DFT-PBEsol run on PtB, (11-20)-oriented film, ~9 Å thick finished: D(E) averaged from about 0.2 eV below to about 0.2 eV above E_F = 0.271 states/eV per atom
r²SCAN+SOC run on HfTi2Sb (Cmcm), (001) surface, 3.9 Å film finished: D(E) averaged from about 0.2 eV below to about 0.2 eV above E_F = 1.623 states/eV per atom
HSE03 run on La4Ag3Cu (P4/mmm), (110) surface, 10.5 Å film (remark: doubtful) finished: D(E) averaged from about 0.2 eV below to about 0.2 eV above E_F = 0.853 states/eV per atom
r²SCAN+D3(BJ) run on orthorhombic Ti3AlO (Cmcm), (110)-oriented surface, 5.8 Å slab finished: D(E) averaged from about 0.2 eV below to about 0.2 eV above E_F = 0.952 states/eV per atom
DFT (r2SCAN) run on Ru5Ni3 (P-6m2) finished: D(E) averaged from about 0.2 eV below to about 0.2 eV above E_F = 1.103 states/eV per atom
DFT (r2SCAN) run on orthorhombic Gd2B3C2 (Cmmm), (100)-oriented surface, 8.5 Å slab finished: D(E) averaged from about 0.2 eV below to about 0.2 eV above E_F = 0.301 states/eV per atom, DOS spin polarization near E_F = 7.89 %, maximum spin magnetic moment on a single atom = 7.130 μB
r²SCAN+SOC run on orthorhombic BaPd2Al5 (Immm), (010)-oriented surface, 18.3 Å slab finished: D(E) averaged from about 0.2 eV below to about 0.2 eV above E_F = 0.359 states/eV per atom
DFT (LDA) run on tetragonal ordered Sn0.5Ge3.5C (I-4m2), (100)-oriented surface, 3.7 Å slab (remark: doubtful) finished: D(E) averaged from about 0.2 eV below to about 0.2 eV above E_F = 0.267 states/eV per atom
rev-vdW-DF2 run on cubic TiWMoAl (F-43m) finished: D(E) averaged from about 0.2 eV below to about 0.2 eV above E_F = 1.104 states/eV per atom, mean Fermi speed = 2.539 10⁵ m/s
DFT-PBEsol run on Nb2Fe (I4/mmm) finished: D(E) averaged from about 0.2 eV below to about 0.2 eV above E_F = 0.862 states/eV per atom, mean Fermi speed = 3.831 10⁵ m/s, DOS spin polarization near E_F = 33.10 %, VRH shear modulus G = 43.47 GPa, aggregate Young's modulus Y (VRH) = 121.6 GPa, elastic stiffness coefficient c11 = 259.2 GPa
MS-PBEl run on tetragonal CeSF (P4/nmm), (100)-oriented surface, 13.6 Å slab finished: D(E) averaged from about 0.2 eV below to about 0.2 eV above E_F = 1.179 states/eV per atom, DOS spin polarization near E_F = 98.30 %, maximum spin magnetic moment on a single atom = 0.938 μB
mBEEF run on orthorhombic CuAl5 (Pmmm) finished: D(E) averaged from about 0.2 eV below to about 0.2 eV above E_F = 0.335 states/eV per atom
DFT-PBEsol run on rhombohedral RhCo5Ni (R3m) finished: D(E) averaged from about 0.2 eV below to about 0.2 eV above E_F = 1.201 states/eV per atom, DOS spin polarization near E_F = -47.83 %, maximum spin magnetic moment on a single atom = 1.792 μB
hybrid DFT (HSE06) run on tetragonal Pd2CuAl (I4/mmm) finished: D(E) averaged from about 0.2 eV below to about 0.2 eV above E_F = 0.188 states/eV per atom, mean Fermi speed = 12.61 10⁵ m/s
DFT-PBEsol run on monoclinic Ba2CoN2 (C2/m) finished: D(E) averaged from about 0.2 eV below to about 0.2 eV above E_F = 0.476 states/eV per atom, DOS spin polarization near E_F = -59.77 %, VRH shear modulus G = 19.75 GPa, aggregate Young's modulus Y (VRH) = 51.49 GPa, maximum spin magnetic moment on a single atom = 0.787 μB, isotropic Poisson ratio (VRH) = 0.303
hybrid DFT (HSE06) run on tetragonal TiV2N (P4/nmm), (100)-oriented surface, 4.5 Å slab finished: D(E) averaged from about 0.2 eV below to about 0.2 eV above E_F = 0.480 states/eV per atom
SOGGA run on tetragonal Sc2TiZn3 (P4/mmm), (101)-oriented surface, 12.3 Å slab finished: D(E) averaged from about 0.2 eV below to about 0.2 eV above E_F = 1.147 states/eV per atom
DFT-PBEsol run on tetragonal U2Ni2Sn (P4/mbm), (100)-oriented surface, 6.7 Å slab finished: D(E) averaged from about 0.2 eV below to about 0.2 eV above E_F = 2.112 states/eV per atom, DOS spin polarization near E_F = 42.77 %, maximum spin magnetic moment on a single atom = 1.121 μB
DFT (LDA) run on hexagonal VPdS2 (P-6m2), (11-20)-oriented surface, 9.2 Å slab finished: D(E) averaged from about 0.2 eV below to about 0.2 eV above E_F = 0.585 states/eV per atom
BEEF-vdW run on tetragonal ordered TaW0.5Mo0.5 (P4/mmm), (110)-oriented surface, 6.8 Å slab finished: D(E) averaged from about 0.2 eV below to about 0.2 eV above E_F = 1.049 states/eV per atom
DFT-PBEsol run on cubic ScPdNiGa (F-43m), (110)-oriented surface, 4.3 Å slab finished: D(E) averaged from about 0.2 eV below to about 0.2 eV above E_F = 0.620 states/eV per atom
WC run on tetragonal V8Ru (I4/mmm), (110)-oriented surface, 18.8 Å slab finished: D(E) averaged from about 0.2 eV below to about 0.2 eV above E_F = 1.264 states/eV per atom
hybrid DFT (HSE06) run on NbMo4 (Fmmm) finished: D(E) averaged from about 0.2 eV below to about 0.2 eV above E_F = 0.423 states/eV per atom
DFT-PBEsol run on tetragonal BaMg (P4/mmm) finished: D(E) averaged from about 0.2 eV below to about 0.2 eV above E_F = 0.860 states/eV per atom, mean Fermi speed = 4.948 10⁵ m/s
r²SCAN+SOC run on trigonal PdCuSn2 (P-3m1) finished: D(E) averaged from about 0.2 eV below to about 0.2 eV above E_F = 0.316 states/eV per atom, mean Fermi speed = 10.51 10⁵ m/s
DFT (r2SCAN) run on ThPd2Ge2, (100)-oriented film, thickness ≈ 8 Å, Sn substituted for the outermost Ge finished: D(E) averaged from about 0.2 eV below to about 0.2 eV above E_F = 0.590 states/eV per atom
DFT-PBEsol run on tetragonal BaAg2GaSn (P4/nmm), (100)-oriented surface, 4.7 Å slab finished: D(E) averaged from about 0.2 eV below to about 0.2 eV above E_F = 0.527 states/eV per atom
OFR2 run on hexagonal Co2Sn3 (P63/mmc) finished: D(E) averaged from about 0.2 eV below to about 0.2 eV above E_F = 0.725 states/eV per atom
DFT-PBEsol run on orthorhombic Y3GaSi3 (Imm2) finished: D(E) averaged from about 0.2 eV below to about 0.2 eV above E_F = 0.410 states/eV per atom
r²SCAN+rVV10 run on orthorhombic NiAu5Cu6 (Cmmm), (010)-oriented surface, 5.8 Å slab (remark: doubtful) finished: D(E) averaged from about 0.2 eV below to about 0.2 eV above E_F = 0.369 states/eV per atom
DFT (r2SCAN) run on tetragonal HfTe (P4/nmm), two-dimensional structure, 2-layer finished: D(E) averaged from about 0.2 eV below to about 0.2 eV above E_F = 0.629 states/eV per atom
r²SCAN+D3(BJ)-ATM+SOC run on monoclinic ordered PtS0.5Te1.5 (C2/m), two-dimensional structure, 2-layer finished: D(E) averaged from about 0.2 eV below to about 0.2 eV above E_F = 0.135 states/eV per atom